formula, case, functional, remark, ⁷¹Ga NMR quadrupolar coupling parameter C_Q [MHz], EFG tensor asymmetry
InGaZnO4 with an amorphous structure, "Ga atom (neighbours O at 1.90, 1.91, 1.91 and 2.01 Å; H at 1.73 Å; nearest metal Zn at 3.05 Å; 1.73 Å from the defect) at an O vacancy holding one H (charge +1; as H on metal; the missing O was bonded to 3 In and 1 Ga; nearest metals Ga at 1.9 Å, In at 2.2 Å, In at 2.4 Å, In at 2.6 Å and Ga at 3.6 Å)", LAK on r2SCAN geometries, such values missed their lab check; a learned potential made the glass, 19.9, 0.20